According to r2SCAN meta-GGA, RbAu3Si (R3m) (+1.5% biaxial strain in the (11-20) plane, other dimensions held) has an energy relative to the unstrained structure of 4.516 meV per atom and an average of the two in-plane principal stresses (tension taken as positive) of 1.980 GPa.
At the MS-B86bl level, ScCo4Zn (F-43m) shows a heat of formation of -0.2 eV atom⁻¹.
At the DFT-LDA level, HgSn2ZnSe4 (C2/m) shows a lowest Γ-point phonon frequency excluding acoustic modes (imaginary reported as negative) of 49.54 cm-1.
At the DFT (PBEsol) level, Li2BaAsP (I4mm) shows an arithmetic mean of the Voigt and Reuss shear moduli of 39.55 GPa, an isotropic Young's modulus in the Voigt–Reuss–Hill (VRH) scheme of 91.73 GPa, a c11 of 108.9 GPa, a c12 of 23.28 GPa, a c13 of 20.89 GPa and a c33 of 67.05 GPa.
According to AM05, Ti6Al3CN2 (C2/m) (on the lattice of Hf6Al3CN2) has a DOS within ~0.4 eV of EF of 0.664 states/eV per atom.
At the DFT-LDA level, YGaN2 (P-4m2) (+1% uniaxial deformation along [100]) shows a V/N of 14 Å³ per atom.
According to r2SCAN meta-GGA, Sc2NbPt6Ni3 (C2/m) has a calculated band-gap energy of 0.0 eV.
At the PET-OMat-S (machine-learned potential) level, CaLa2Pt3 (P4/mmm) shows a V/N of 24 Å³ per atom.
According to rev-vdW-DF2, Cu3AsS4 (Pmn2_1) ((100) in-plane biaxial strain of -0.5%) has a DOS within ~0.4 eV of EF of 0.190 states/eV per atom.
According to r2SCAN meta-GGA, GeSi7C2 (R3m) (under 4 GPa pressure) has an a-axis lattice constant of 3.524 Å, a c-axis lattice parameter of 44.21 Å, a crystal density of 3.073 g cm⁻³, a mean NN distance of 2.103 Å, a shortest C–X distance (X in the first shell) of 1.885 Å and a d_max from C to its first coordination shell of 2.121 Å.
At the DFT-LDA level, tantalum trialuminide (P4/mmm) (remark: doubtful) shows a DOS within ~0.2 eV of EF of 0.384 states/eV per atom.
At the DFT (PBEsol) level, anatase titania (-0.8% uniaxial deformation along [001]) shows a lowest Γ-point phonon frequency excluding acoustic modes (imaginary reported as negative) of 131.4 cm-1.
At the r2SCAN meta-GGA level, NaLi2ScP2 (P-3m1) shows a heat of formation of -1.0 eV atom⁻¹.
According to SevenNet-l3i5 (machine-learned potential), EuPdGe3 (I4mm) (in the EuNiGe3 lattice) has a lowest Γ-point phonon frequency excluding acoustic modes (imaginary reported as negative) of 48.99 cm-1.
At the DFT (PBEsol) level, Ti2RuSi2 (P4/mbm) shows a DOS within ~0.2 eV of EF of 0.646 states/eV per atom, an arithmetic mean of the Voigt and Reuss shear moduli of 107.3 GPa, an isotropic Young's modulus in the Voigt–Reuss–Hill (VRH) scheme of 269.9 GPa, a c11 of 340.8 GPa, a c12 of 152.0 GPa and a c13 of 125.4 GPa.
According to MS0, Cu2InGaS4 (I-4) has a V/N of 20 Å³ per atom.